Simulation summary

Fm-3m Pt (110)/I-42d ZnCN2 (110) stack / r2SCAN+rVV10 (remark: this method failed a lab check: work of separation) / work of separation: 1.18 J/m2
R-3m Ge4As2Te7(0001) on R-3m NiCl2(0001) / r2SCAN+rVV10 / work of separation: 0.25 J/m2 / shortest interfacial contact distance: 3.75 Å / dipole potential step across the interface: -0.91 eV